Relaxed structures from a DFT study of these cases:
- atomic O on the Si/Ti-terminated TiSi(210) surface; axes b < c < a, 1.0 O atoms/nm²
- subsurface interstitial O under the Si/Ti-terminated TiSi(210) surface; axes b < c < a, 1.0 O atoms/nm²
- inward diffusion of O at the Si/Ti-terminated TiSi(210) surface; axes b < c < a, 1.0 O atoms/nm²
- outward diffusion of O at the Si/Ti-terminated TiSi(210) surface; axes b < c < a, 1.0 O atoms/nm²
- the transition state for diffusion of O into the Si/Ti-terminated TiSi(210) surface; axes b < c < a, 1.0 O atoms/nm²

They can include metastable forms, forms that only their symmetry keeps from distorting, and reference structures, such as a clean host or a free molecule. Many lattices were held, and may come from another functional. Learned potentials proposed many of the starting structures, and made any amorphous part.

A slab (1 O, 40 Si and 40 Ti atoms), relaxed in rev-vdW-DF2 with the first 24 atoms held:
81
Lattice="10.9641 0 0 -4.5495 8.8918 0 0 0 24" pbc="T T F"
Si 2.249 3.132 5.5
Si 7.063 4.437 5.5
Si -0.026 7.578 5.5
Si 4.788 8.883 5.5
Ti 0.701 1.08 5.642
Ti 4.493 4.382 5.642
Ti -1.574 5.526 5.642
Ti 2.218 8.828 5.642
Ti 3.853 1.25 6.136
Ti 8.75 2.393 6.136
Ti 1.578 5.696 6.136
Ti 6.475 6.839 6.136
Si 6.18 2.338 6.278
Si 0.03 3.644 6.278
Si 3.905 6.785 6.278
Si -2.245 8.089 6.278
Si -0.157 1.901 7.926
Si 4.657 3.206 7.926
Si -2.432 6.347 7.926
Si 2.382 7.652 7.926
Ti 2.087 3.151 8.068
Ti 6.984 4.295 8.068
Ti -0.188 7.597 8.068
Ti 4.709 8.741 8.068
Ti 1.438 0.024 8.574
Ti 6.348 1.149 8.573
Ti -0.827 4.473 8.587
Ti 4.084 5.593 8.578
Si 3.766 1.115 8.687
Si 8.592 2.407 8.703
Si 1.502 5.553 8.7
Si 6.317 6.852 8.703
Si 2.232 1.977 10.327
Si 8.408 0.671 10.373
Si 6.144 5.125 10.378
Si -0.009 6.398 10.373
Ti -0.325 1.918 10.508
Ti 4.592 3.095 10.455
Ti -2.585 6.36 10.505
Ti 2.294 7.512 10.507
Ti -0.62 8.811 10.927
Ti 7.758 3.244 10.989
Ti 1.694 4.382 10.986
Ti 5.473 7.685 10.985
Si 6.232 1.192 11.148
Si 3.925 5.655 11.143
Si -0.884 4.317 11.159
Si -3.183 8.757 11.159
O 3.949 1.012 12.613
Si -0.17 0.742 12.772
Si 3.749 3.923 12.766
Si -2.406 5.219 12.788
Si 1.545 8.242 12.813
Ti 8.225 0.712 12.989
Ti 2.153 1.803 12.976
Ti 5.977 5.15 12.983
Ti -0.079 6.257 12.992
Ti 5.369 2.047 13.536
Ti -0.735 3.144 13.458
Ti 3.091 6.397 13.474
Ti -3.051 7.579 13.491
Si 7.661 3.165 13.571
Si 1.541 4.333 13.57
Si 5.343 7.589 13.566
Si -0.748 8.606 13.768
Ti -0.207 0.613 15.285
Ti 3.621 3.881 15.285
Ti -2.467 5.051 15.313
Ti 1.313 8.341 15.313
Si 1.33 2.687 15.462
Si 6.198 3.913 15.496
Si 3.908 8.34 15.472
Ti 7.877 1.89 15.707
Ti 0.696 5.224 15.736
Ti 5.596 6.338 15.71
Si -0.943 7.097 15.704
Ti 2.937 0.775 15.841
Si -0.915 3.15 16.126
Si 2.985 6.249 16.141
Si 5.254 1.821 16.178
Si -3.217 7.608 16.166

A slab (1 O, 40 Si and 40 Ti atoms), relaxed in rev-vdW-DF2 with the first 24 atoms held:
81
Lattice="10.9641 0 0 -4.5495 8.8918 0 0 0 24" pbc="T T F"
Si 2.249 3.132 5.5
Si 7.063 4.437 5.5
Si -0.026 7.578 5.5
Si 4.788 8.883 5.5
Ti 0.701 1.08 5.642
Ti 4.493 4.382 5.642
Ti -1.574 5.526 5.642
Ti 2.218 8.828 5.642
Ti 3.853 1.25 6.136
Ti 8.75 2.393 6.136
Ti 1.578 5.696 6.136
Ti 6.475 6.839 6.136
Si 6.18 2.338 6.278
Si 0.03 3.644 6.278
Si 3.905 6.785 6.278
Si -2.245 8.089 6.278
Si -0.157 1.901 7.926
Si 4.657 3.206 7.926
Si -2.432 6.347 7.926
Si 2.382 7.652 7.926
Ti 2.087 3.151 8.068
Ti 6.984 4.295 8.068
Ti -0.188 7.597 8.068
Ti 4.709 8.741 8.068
Ti 1.447 0.029 8.583
Ti 6.348 1.153 8.59
Ti -0.833 4.476 8.569
Ti 4.077 5.599 8.575
Si 3.782 1.105 8.715
Si 8.589 2.403 8.702
Si 1.499 5.558 8.695
Si 6.317 6.854 8.699
Si 2.253 1.983 10.337
Si -0.021 6.438 10.338
Si 8.397 0.68 10.376
Si 6.14 5.125 10.368
Ti -0.325 1.914 10.483
Ti 4.586 3.079 10.485
Ti -2.589 6.36 10.495
Ti 2.306 7.52 10.503
Ti 7.746 3.238 10.987
Ti 1.688 4.4 10.984
Ti 5.47 7.693 10.97
Ti -0.612 8.846 11.043
Si -0.886 4.309 11.115
Si 3.931 5.658 11.141
Si 6.182 1.192 11.174
Si -3.172 8.768 11.158
Si -0.179 0.764 12.746
Si 3.781 3.932 12.763
Si -2.366 5.217 12.765
Si 1.524 8.305 12.814
Ti 2.044 1.947 12.867
Ti 0.013 6.177 12.857
Ti 8.236 0.737 12.983
Ti 6.008 5.181 12.967
Ti -0.696 3.179 13.432
O 3.628 1.026 13.458
Ti 5.367 2.033 13.481
Ti 3.104 6.444 13.464
Ti -3.08 7.539 13.451
Si 7.683 3.185 13.563
Si 1.588 4.37 13.58
Si 5.345 7.618 13.554
Si -0.669 8.253 13.8
Ti -0.159 0.669 15.255
Ti 3.659 3.98 15.292
Ti -2.421 5.13 15.298
Ti 1.399 8.324 15.366
Ti 3.016 0.851 15.515
Si 1.37 2.755 15.455
Si 6.243 3.947 15.458
Si 3.97 8.385 15.476
Ti 7.924 1.938 15.698
Ti 0.721 5.295 15.708
Ti 5.657 6.385 15.7
Si -0.884 7.19 15.959
Si 5.294 1.852 16.14
Si -0.871 3.211 16.103
Si 3.03 6.299 16.146
Si -3.173 7.691 16.128
